Calculated properties

r²SCAN predicts that monoclinic intermetallic Y<sub>2</sub>CoZn [P2<sub>1</sub>/m] has a mean spins by Hirshfeld partitioning (Co) of 1.19 μB.
r2SCAN+rVV10 predicts that Hg2CdTe2S [Cmc21] has a root-mean-square displacement of Hg along one axis at 0 K of 0.049 angstrom, a root-mean-square displacement of Cd along one axis at 0 K of 0.049 angstrom, a root-mean-square displacement of Te along one axis at 0 K of 0.043 angstrom and a root-mean-square displacement of S along one axis at 0 K of 0.054 angstrom.
r²SCAN gives SrTiIrO6 [P312] an EFG V<sub>zz</sub> (Ir) of 1.99 ×10²¹ V/m², an Ir quadrupolar asymmetry parameter η<sub>Q</sub> of 0.43, an Ir quadrupolar coupling constant C<sub>Q</sub> (absolute value) of 39.2 MHz and a highest ν<sub>NQR</sub>(Ir) of 20.2 MHz.
r2SCAN with HSE06 band edges predicts that La on Ba's site in Ba2InTaO6 [Fm-3m] (in the growth that favours it most) (remark: further charges may be stable) has a defect formation energy E^f for a mid-gap Fermi level of 0.25 eV.
r²SCAN gives orthorhombic mercury phosphide HgP<sub>2</sub> [Pna2<sub>1</sub>] an EFG V<sub>zz</sub> (Hg) of -18.7 ×10²¹ V/m², a Hg quadrupolar asymmetry parameter η<sub>Q</sub> of 0.81, a Hg quadrupolar coupling constant C<sub>Q</sub> (absolute value) of 175 MHz and a highest ν<sub>NQR</sub>(Hg) of 96.8 MHz.
r²SCAN gives Ca5Al [Pnma] an EFG V<sub>zz</sub> (Al) of 0.87 ×10²¹ V/m², an Al quadrupolar asymmetry parameter η<sub>Q</sub> of 0.84, an Al quadrupolar coupling constant C<sub>Q</sub> (absolute value) of 3.09 MHz and a highest ν<sub>NQR</sub>(Al) of 0.839 MHz.
r2SCAN shifted to the HSE06 gap gives monoclinic barium nickel nitride Ba<sub>8</sub>Ni<sub>6</sub>N<sub>7</sub> [C2/c] a direct-transition absorption coefficient α(589 nm) of 31 per μm.
r²SCAN predicts that Rh6PtZn [C2/m] has an EFG V<sub>zz</sub> (Pt) of -4.38 ×10²¹ V/m² and a Pt quadrupolar asymmetry parameter η<sub>Q</sub> of 0.32.